Calculated properties

Calculations on W3Nb5 intermetallic [Cmm2] with PBEsol yield a mean density of states in a window of roughly ±0.2 eV centred on E_F of 0.865 states/eV per atom.